We ran HSEsol on Ba5Al16S29 in P1 and found that its ΔE_f is -1.48 eV atom⁻¹.

When SrMg2P2 (strontium magnesium phosphide) in I4/mmm is calculated with DFT (r2SCAN), the ΔE_f is -1.01 eV atom⁻¹.

When SmTe (samarium telluride) in Fm-3m is calculated with DFT-PBE, the ΔE_f is -1.38 eV atom⁻¹.

When Cs4Ba3Mg10P10 (cesium barium magnesium phosphide) in Immm is calculated with LAK, the ΔE_f is -0.91 eV atom⁻¹.

We ran DFT (r2SCAN) on CaMgGe (calcium magnesium germanide) in Pnma and found that its ΔE_f is -0.66 eV atom⁻¹.

We ran DFT (r2SCAN) on IrPS in Pca2_1 and found that its ΔE_f is -0.89 eV atom⁻¹.

When Sr2NbMoO6 (strontium niobium molybdenum oxide) in P6_3/mmc is calculated with r2SCAN+rVV10, the ΔE_f is -2.94 eV atom⁻¹.

We ran DFT (r2SCAN) on TaV2Si (tantalum vanadium silicide) in P4_2/mmc and found that its ΔE_f is -0.36 eV atom⁻¹.

When intermetallic Re5Os3Pd4 in P3m1 (ISPIN = 1) is calculated with DFT (r2SCAN), the ΔE_f is -0.03 eV atom⁻¹.

We ran r2SCAN+rVV10 on Li2ScInBr6 (lithium scandium indium bromide) in Cmc2_1 and found that its ΔE_f is -1.59 eV atom⁻¹.

We ran DFT-PBE on Ho2S3 (holmium sulfide) in Pnma and found that its ΔE_f is -2.08 eV atom⁻¹.

We ran DFT (r2SCAN) on YHf4TaGa4 in P4/m and found that its ΔE_f is -0.45 eV atom⁻¹.

When MgCr2TiO6 in R3 is calculated with r2SCAN+U, the ΔE_f is -2.79 eV atom⁻¹.

When AgCr2Se3Br in Ima2 is calculated with DFT (r2SCAN), the ΔE_f is -0.73 eV atom⁻¹.

We ran DFT (r2SCAN) on TaW2Tc in I-4 and found that its ΔE_f is -0.08 eV atom⁻¹.

Measurements on CaS (Fm-3m) find a formation enthalpy of -113.1 kcal/mol (crystalline solid, 298.15 K, weighted average of several studies, solution calorimetry and equilibria). When B1 CaS is calculated with DFT-PBE, the ΔE_f is -2.17 eV atom⁻¹.

We ran DFT-PBE on Sr2ZnP2 (strontium zinc phosphide) in Cmc2_1 and found that its ΔE_f is -0.96 eV atom⁻¹.

When RbAu3S2 in P-3m1 is calculated with r2SCAN+rVV10, the ΔE_f is -0.47 eV atom⁻¹.

When ScNiSi in P4/nmm (no spin) is calculated with DFT (r2SCAN), the ΔE_f is -0.82 eV atom⁻¹.

We ran DFT (r2SCAN) on Sc4Ni3Ge4 (scandium nickel germanide) in C2/m and found that its ΔE_f is -0.79 eV atom⁻¹.

We ran DFT (r2SCAN) on SrFeN2 (strontium iron nitride) in I-42d and found that its ΔE_f is -0.48 eV atom⁻¹.

We ran DFT (r2SCAN) on Ta2FeB2 (tantalum iron boride) in P4/mbm and found that its ΔE_f is -0.72 eV atom⁻¹.

We ran r2SCAN+U on Rb3Mn2Pd2F12 (rubidium manganese palladium fluoride) in Pmm2 and found that its ΔE_f is -2.52 eV atom⁻¹.

Experimentally, AlPO4 (phase not stated) has a formation enthalpy of -1733 kJ/mol (298 K). When AlPO4 in P2/c is calculated with DFT (r2SCAN), the ΔE_f is -2.56 eV atom⁻¹.

Measurements on TlAg3Se2 (phase not stated) find a formation enthalpy of -113.5 kJ/mol (298 K, EMF). We ran DFT-PBE on TlAg3Se2 (thallium silver selenide) in C2/m and found that its ΔE_f is -0.17 eV atom⁻¹.

We ran r2SCAN+D4 on AsPH4Cl2 in Cm and found that its ΔE_f is -0.30 eV atom⁻¹.

We ran r2SCAN+rVV10 on K4Tl2SCl4 in P4/mnc and found that its ΔE_f is -1.66 eV atom⁻¹.

When intermetallic Lu2Ag in I4/mmm is calculated with DFT (r2SCAN), the ΔE_f is -0.16 eV atom⁻¹.

We ran DFT (r2SCAN) on KCo3CrS5 (potassium cobalt chromium sulfide) in R3m and found that its ΔE_f is -0.79 eV atom⁻¹.

We ran DFT-PBE on intermetallic Ca6MgPt3 in P6_3mc and found that its ΔE_f is -0.69 eV atom⁻¹.

Experimentally, Li2B4O7 (I41cd) has a formation enthalpy of -804 kcal/mol (298 K). When Li2B4O7 in C2 is calculated with DFT (r2SCAN), the ΔE_f is -2.52 eV atom⁻¹.

We ran DFT (r2SCAN) on jalpaite (Ag3CuS2) and found that its ΔE_f is -0.13 eV atom⁻¹.